We ran r²SCAN+U on Na2NiMn4Cl13 (P-1) and found that its density is 2.68 g/cm³ and its energy above competing phases is 26 meV/atom.

When K2PtAs2 (Cmcm) is calculated with r²SCAN+rVV10, the density is 5.28 g/cm³, the energy above competing phases is 182 meV/atom, the cohesive energy is 3.24 eV/atom and the states at Fermi level is 0.69 per eV per atom.